First-principles data

When triclinic Bi₆Se₄S₂Te₃ (P1̄, triclinic) is calculated with PET-MAD-S 1.6+D3(BJ) (machine-learned potential), the bulk modulus B_0 is 34 GPa.

When tetragonal Sc₂AuAl₄Ge₂ (I4/mmm, tetragonal) is calculated with PET-OMat-S (machine-learned potential), the bulk modulus B_0 is 81 GPa.

We ran SevenNet-l3i5 (machine-learned potential) on orthorhombic Pt₅Cu (Cmmm, orthorhombic) and found that its bulk modulus B_0 is 221 GPa.

When MgHfNi4 (F-43m) is calculated with SevenNet-l3i5 (machine-learned potential), the bulk modulus B_0 is 182 GPa.